When a stepped Ag(100) surface with a single Ti adatom at a close-packed step is calculated with r²SCAN+rVV10 (remark: this method missed its lab check on barriers; the adatom is metastable, as it's lower once it enters or rearranges the surface), the activation energy for adatom hopping on the upper terrace is 0.532 eV, the step-edge diffusion barrier (hopping along the step's foot) is 0.311 eV, the barrier for adatom descent by rolling over the step edge, from the upper-edge site is 0.861 eV, the additional step-edge barrier for hopping down, taken as descent saddle energy minus terrace saddle energy is 0.420 eV, the Eex for descent of the step (from the upper edge) is 0.325 eV and the ES barrier for descent by exchange, E_saddle(step) − E_saddle(terrace) is -0.116 eV.
We ran r²SCAN+rVV10 on a stepped Au(100) surface with a single Mg adatom at a close-packed step (remark: this method missed its lab check on barriers) and found that its activation energy for adatom hopping on the upper terrace is 0.709 eV, its step-edge diffusion barrier (hopping along the step's foot) is 0.437 eV, its barrier for adatom descent by rolling over the step edge, from the upper-edge site is 0.913 eV, its additional step-edge barrier for hopping down, taken as descent saddle energy minus terrace saddle energy is 0.284 eV, its Eex for descent of the step (from the upper edge) is 0.325 eV and its ES barrier for descent by exchange, E_saddle(step) − E_saddle(terrace) is -0.303 eV.
When a stepped Rh(100) surface with a single Bi adatom at a close-packed step is calculated with RPBE (remark: the same calculation in r2SCAN+rVV10 missed its lab check on barriers), the activation energy for adatom hopping on the upper terrace is 0.783 eV, the step-edge diffusion barrier (hopping along the step's foot) is 0.448 eV, the barrier for adatom descent by rolling over the step edge, from the upper-edge site is 1.099 eV, the additional step-edge barrier for hopping down, taken as descent saddle energy minus terrace saddle energy is 0.372 eV, the Eex for descent of the step (from the upper edge) is 1.378 eV and the ES barrier for descent by exchange, E_saddle(step) − E_saddle(terrace) is 0.651 eV.